Simulation summary

We ran detailed balance with unit sticking on r2SCAN+rVV10//rev-vdW-DF2 on Al(CH₃)₂Cl(ads) on Mo(321) (remark: the same calculation in rev-vdW-DF2 missed its lab check on binding energies; some starts fell apart, so it may be short-lived) and found that its log10(k_des/s⁻¹) at 200 °C is -14.3, its log10(k_des/s⁻¹) at 300 °C is -8.5 and its log10(k_des/s⁻¹) at 400 °C is -4.5.